Calculations on Bi1 Li1 S2 [C2/c] with a fit to the RPA's screening (on r2SCAN's bands) yield an inverse range of the screening of 1.20 Å⁻¹.
Calculations on Cs1 Sc1 Te2 [R3̄m] with r²SCAN yield a formation energy of -1.47 eV per atom.
Calculations on As2 Cu1 Ga3 Te2 [P4̄m2] with r2SCAN+rVV10 yield a formation energy of -0.36 eV per atom.
Calculations on Ga₂Te₃ (gallium(III) telluride) [C222₁] with HSE yield a calculated band gap of 1.04 eV. As measured, Ga2Te3 (defect zincblende, F-43m) has a band gap of 1.35 eV.
With r²SCAN, we obtain for KCu2Si2 [I4/mmm] a shear modulus of 34 GPa and a Young's modulus of 89 GPa.
Calculations on Zn3TeI4 [I-4m2] with r2SCAN+rVV10 yield a density of 5.05 g/cm³, an energy above competing phases of 7 meV/atom and a cohesive energy of 2.30 eV/atom.
With r²SCAN, we obtain for Sb2 Ti1 Zn1 Zr4 [I4/mcm] a formation energy of -0.67 eV per atom.
With r²SCAN, we obtain for Ge4 Y1 [P3̄m1] a net magnetic moment of 0.00 μB per atom.
Calculations on Nb5 O15 V1 [P1̄] with r²SCAN yield a formation energy of -2.80 eV per atom.
With r2SCAN, with faces that a learned potential relaxed and DFT didn't, we obtain for Ba1 Bi1 Na1 [P6̄2m] (face: (0 0 1)) a formation energy of a 5 nm particle, from slabs that a learned potential relaxed and DFT didn't of -0.809 eV per atom.
With r²SCAN, we obtain for Hf3 Ru4 Si1 [P4/mmm] a bulk modulus of 222 GPa.
With r²SCAN, we obtain for the Lu1 N1 Sc2(101̄0) surface [P6₃/mmc] a surface energy of 1.54 J/m².
With r2SCAN+U, we obtain for As1 Nb7 O32 V8 [P1] (remark: the magnetic order is undecided) a largest atomic moment of 1.48 μB, a magnetisation of 0.18 T and a lead of parallel spins over the best other order of -13 meV per magnetic atom.
With r²SCAN, we obtain for O3 Si1 V1 [C2/c] a calculated band gap of 2.07 eV.
With r2SCANh, we obtain for Nb10 O40 Pd1 Sr8 Tl4 W1 [Pm] a calculated band gap of 1.63 eV.
With r²SCAN, we obtain for the Ba2 In1 O3 Sc1 Sn1(102) surface [P4/nmm] a work function of 2.23 eV.
With r²SCAN, we obtain for Pr4Th6H6Se15 [P63/m] a volume of 22.3 Å³ per atom.
Calculations on the Mn1 Nb1 O5(001) surface [P4/n] with r2SCAN+rVV10 yield a semilocal ionisation energy of 8.15 eV and a semilocal electron affinity of 6.98 eV.
Calculations on Ag8 Be1 F48 V7 [C2/m] with r²SCAN yield a formation energy of -2.46 eV per atom.
Calculations on the Mn4 Si5 W2(011) surface [Ibam] with r²SCAN (remark: on (011), with the saddle 0.07 eV below the gas) yield a barrier to splitting gaseous NH3 in r2SCAN of 0.00 eV.
With HSEsol, we obtain for F2 O4 Sn1 Te1 [P4̄2₁m] a volume of 13.3 Å³ per atom.
With r2SCAN+rVV10, we obtain for Sb2 Sr9 Te6 [P4̄m2] a density of 4.65 g/cm³, an energy above competing phases of 40 meV/atom and a cohesive energy of 4.01 eV/atom.
Calculations on B1 P1 Si2 [I4̄2d] with r²SCAN yield a bulk modulus of 126 GPa.
With r²SCAN, we obtain for K22Ga6Te7 [Fm-3m] (remark: the magnetic order is undecided) a net magnetic moment of 0.06 μB per atom.
Calculations on Br2 Cl4 K2 Pb1 Sn1 [P2₁/m] with r2SCAN+rVV10 yield a shear modulus of 11 GPa and a Young's modulus of 28 GPa.
With r2SCAN+U, we obtain for CrTiO5 [Pnma] a formation energy of -2.26 eV per atom.
Calculations on Ca8 Cr7 O32 V1 [I222] with r2SCAN+U yield a density of 3.15 g/cm³ and an energy above competing phases of 28 meV/atom.
With r2SCAN+rVV10, we obtain for Hg10 Mg1 S8 Se4 Tc1 [P1] a bulk modulus of 58 GPa.
With r2SCAN+rVV10, we obtain for VTe2 [C2/m] a calculated band gap of 0.00 eV.
With HSEsol, we obtain for Ba24 I30 Rh1 Sb5 [C2/m] a volume of 48.8 Å³ per atom.
Calculations on Ni2 O7 Y2 [Fd3̄m] (ion: Cu, by: interstitial, directions: 1) with a search for hops corrected in HSE06 (with a learned potential, which alone relaxed some or all structures) yield a migration barrier for interstitial Cu along the easiest path, by HSE06 of 2.48 eV.
Calculations on WSi2 [Cccm] with r²SCAN yield a shear modulus of 190 GPa and a Young's modulus of 450 GPa. Experimentally, WSi2 (I4/mmm) has a shear modulus of 204 GPa and a Young's modulus of 467.9 GPa.